Computed values

Calculations on intermetallic Ti₃Nb₁₃ in Amm2 with r²SCAN yield an energy of formation of 0.02 eV per atom.
Calculations on GePN₃ in P2₁ with r²SCAN yield a net moment of 0.00 μB per atom.
With AFQMC on the volume (with the RPA's size correction), we obtain for cubic antiperovskite Na₃OI a bulk modulus by AFQMC of 31.9 GPa, a volume by AFQMC of 20.44 Å³ per atom and a correction by AFQMC to the volume of 0.5 %.
Calculations on Ti₃IrO (titanium iridium oxide) in Cmcm with the RPA on formation and cohesion (on r2SCAN's orbitals) yield a cohesive energy by the RPA of 6.21 eV per atom.
Calculations on the (1 2 0) face of AgCd₂InS₄ (silver cadmium indium sulfide) in Pmn2₁ with r2SCAN+rVV10 yield a surface energy of 0.51 J/m².
With r²SCAN, we obtain for La₂GdO₃ (lanthanum gadolinium oxide) in P3̄m1 an energy of formation of -3.04 eV per atom.
Calculations on RbGeICl2 in Cm with the Wannier-Mott model (on r2SCAN's masses and permittivity) (remark: by the Wannier-Mott model) yield a calculated binding energy of the exciton that the optical gap counts of 0.06 eV.
Calculations on intermetallic Sc₃CuGa₂(112̄1) surface in P3̄m1 with r²SCAN yield a surface energy of 1.46 J/m².
Calculations on Ta₃CoAl₂C (tantalum cobalt aluminum carbide) in Fd3̄m with r²SCAN yield a net moment of 0.00 μB per atom.
With r2SCAN+U+rVV10, we obtain for farringtonite-type Co3(PO4)2 in P21/c a shear modulus of 34 GPa and a Young's modulus of 91 GPa.
Calculations on Al₁₂CaSi₄O₂₇ in P3̄ with r2SCAN+rVV10 yield an energy of formation of -3.29 eV per atom.
With HSE, we obtain for Cs₃SiF₇ in P4/mbm a calculated least direct gap of 7.89 eV.
Calculations on AlZnSbTe in R3m with HSE yield a calculated least direct gap of 2.05 eV.
With r²SCAN, we obtain for Ca₃LaH₈ (calcium lanthanum hydride) in Pm3̄m (wavelength: 633, thickness: 10) a contrast of the reflectance between polarisations at 633 nm of 0 points.
With r²SCAN, we obtain for intermetallic Ta₄NiGa in P4/nbm a volume of 16.2 Å³ per atom.
Calculations on TiTa₂B₂ (titanium tantalum boride) in P4/mbm with r2SCAN+DMFT at 600 K with a fixed double counting, paramagnetic yield a paramagnet's gap by DMFT of 0.0 eV, a mass enhancement by DMFT of 1.08, an electronic heat capacity coefficient γ by DMFT, per formula unit of 7.7 mJ/(mol K²), a largest instantaneous local moment along one axis by DMFT of 1.57 μB and a paramagnet's largest lasting local moment along one axis by DMFT of 0.16 μB.